DFT results

compound & symmetry & method & remark & result \\
\hline
Cl₃I₃Ti₂ & Pm & PBE+D3(BJ) & - & net spin moment 0.03 μB per atom \\
GaO₆SbSr₂ & P4/mmm & DFT (PBE) & without LO-TO splitting & maximum zone-center phonon frequency (no LO-TO splitting) 702 cm⁻¹ \\